With PBEsol on r2SCAN+rVV10 geometries, we obtain for a free-standing (100) film of 8 cation layers cut from tetragonal (P42/nmc) ZrO2 (indexed on a 3.6 × 3.6 × 5.2 Å cell, with 2 × (O replaced by 2 F) on each face per 37 Å² cell) (remark: not checked against measurements) a surface formation energy (mean of both faces, relative to the crystal and free HF and H2O at 0 K) of -0.41 J m⁻², an E − E_ref (ref.: bulk monoclinic P21/c with isolated HF and H2O at 0 K) of -40.7 meV per cation, a bulk energy of the parent phase with respect to monoclinic P21/c bulk of 78.7 meV per cation and an abs. face-to-face vacuum-level offset of 0.00 eV.